formula	case	functional	mean density of states in a window of roughly ±0.2 eV centred on E<sub>F</sub> [states/eV per atom]	Fermi velocity averaged over the Fermi surface [10⁵ m/s]	strain-induced change in total energy [meV/atom]	applied uniaxial stress (σ > 0 for tension) [GPa]
D022 VAl<sub>3</sub>	[100] axis strained uniaxially by -1.6%	LDA	0.246	2.040	2.245	-3.157